Crystal; Functional; Result
gas-phase insertion reaction of SiCl2 with RuCl2(CO)3 giving Ru(SiCl3)Cl(CO)3; ωB97X-D3(BJ); "charge on the ruthenium centre in the product by Hirshfeld partitioning 0.22 e; charge on the silicon centre in the product by Hirshfeld partitioning 0.20 e"
the gas-phase oxidative addition Ru(CO)3 + SiHCl3 → RuH(SiCl3)(CO)3; ωB97X-D3(BJ); charge on the ruthenium centre in the product by Hirshfeld partitioning 0.18 e